Simulation summary

formula & symmetry & system & theory & remark & surface energy per unit area [J/m2] \\
\hline
CPV₂ MAX phase & - & (112̄0)-oriented surface, t_film = 7.6 Å & PET-OMat-S (machine-learned potential) & - & 2.3 \\
Co4Pd3 & C2/m & (100) surface, 5.2 Å film & PET-OMat-S (machine-learned potential) & - & 1.9 \\
N₃Nb₂Ta & P6̄2m & (101̄0)-oriented surface, t_film = 13.4 Å & r2SCAN+rVV10 & doubtful: it includes the strain energy of another functional's geometry & 3.2 \\
chalcopyrite As₂MgSi & I4̄2d & (110)-oriented surface, t_film = 4.2 Å & PET-OMAD-S (machine-learned potential) & - & 0.6 \\
Mg₂O₈Ti₃ & C2/m & (100)-oriented surface, t_film = 4.9 Å & PBE & - & 0.8 \\
CuO₂Sr & Cmcm & (001)-oriented surface, t_film = 4.0 Å & PBE & - & 0.8 \\
Ge₃LaRh & I4mm & (100)-oriented surface, t_film = 6.7 Å & optB88-vdW & doubtful: it includes the strain energy of another functional's geometry & 1.1 \\
O₄SnTi & Cmmm & (010)-oriented surface, t_film = 13.3 Å & LDA & - & 1.0 \\